Simulation summary

[LDA] Nb2Au3 (space group Immm): N(E) within ~0.2 eV of E_F = 0.737 states/eV per atom
[LDA] hexagonal Ca4N2ClI (space group P-6m2, #187), under 4 GPa pressure: computed band gap = 2.10 eV
[MACE-MPA-0 (machine-learned potential)] In3Al2P3As2 (space group Imm2) (remark: without LO-TO splitting): highest-frequency Γ mode without LO–TO splitting = 390 1/cm
[r²SCAN] cubic V6PtGa (space group Pm-3, #200): D_calc = 8.736 g/cm3, mean distance to the closest neighbouring atom = 2.440 angstrom, unit-cell parameter a = 4.769 angstrom, average distance from the V site to its 14 nearest neighbors = 2.771 angstrom
[DD-r2SCANH] tetragonal Cs2LiAuF6 (space group I4/mmm, #139), under +6.75% shear between [110] and [001]: computed band gap = 6.16 eV
[BLYP] Mg2La2Ag3AuIn2 (space group C2) (remark: doubtful): N(E) within ~0.2 eV of E_F = 0.661 states/eV per atom
[PBEsol] orthorhombic Sc6NiPd2Zn3 (space group Cmmm, #65): cell volume per atom = 17.3 Å3/atom
[r2SCAN+SOC] orthorhombic HfTaGa (space group Fmmm, #69): N(E) within ~0.2 eV of E_F = 0.329 states/eV per atom